{"formula": "OsRuFe2P8", "sg": "C2/m", "case": "uniaxially strained by +2% along [001], zero transverse strain", "xc": "DFT-HSE06", "remark": "without LO-TO splitting", "highest optical phonon frequency at Γ [1/cm]": 508}